{"compound": "In₃Te₄", "space_group": "R3̄m, #166", "system": "under uniaxial strain of +0.75% in the [11̄00] direction", "method": "BEEF-vdW", "density of states within about 0.2 eV of the Fermi level [states/eV per atom]": 0.246, "energy relative to the unstrained cell [meV/atom]": 0.279, "uniaxial stress, positive in tension [GPa]": 0.322}